Calculated properties

Formula	Symmetry	Theory	Remark	Formation energy [eV/atom]	measured
trigonal NiCuIn	P3m1	SevenNet-0 (machine-learned potential)	-	0.0	-
trigonal SbAlPAs	P3m1	PET-MAD-S 1.6+D3(BJ) (machine-learned potential)	-	-0.1	-
orthorhombic Sn2BiTaO6	Pmm2	LDA	doubtful: it includes the strain energy of another functional's geometry	-1.9	-
tetragonal silver indium telluride	P-4m2	PET-MAD-S 1.6 (machine-learned potential)	-	-0.4	AgInTe2 (I-42d): formation enthalpy = -123 kJ/mol, or -0.3187 eV/atom